Computed values

| Compound | Symmetry | System | Method | Result |
|---|---|---|---|---|
| VTa8 | I4/mmm, #139 | - | r2SCAN meta-GGA | density of states within about 0.2 eV of the Fermi level 1.370 states/eV per atom |
| BeCdPb2As4 | I-4 | -3.6% uniaxial strain along [110] | DFT (PBEsol) | density of states within about 0.2 eV of the Fermi level 0.091 states/eV per atom; energy relative to the unstrained cell 7.731 meV/atom; uniaxial stress, positive in tension -2.633 GPa |
| Ta2NbW2Mo4 | C2/m | - | rVV10 | density of states within about 0.2 eV of the Fermi level 0.438 states/eV per atom |
| TaZrSTe3 | P3m1, #156 | +3% biaxial strain in the (0001) plane | optB88-vdW | density of states within about 0.2 eV of the Fermi level 0.726 states/eV per atom; energy relative to the unstrained cell 14.69 meV/atom; mean in-plane stress, positive in tension 2.887 GPa |